First-principles data

DFT-LDA predicts that a 2D sheet of PtSeTe [P3m1] (2-layer) (remark: doubtful) has a N(E) within ~0.2 eV of E$_{F}$ of 0.235 states/eV per atom. PW91 predicts that L21 Rh$_{2}$MnGe has a N(E) within ~0.2 eV of E$_{F}$ of 0.483 states/eV per atom, a mean magnitude of the group velocity on the Fermi surface of 4.027 10⁵ m/s, a spin polarisation in the vicinity of the Fermi level of 13.22 % and a largest atomic spin magnetic moment of 3.808 μ_B.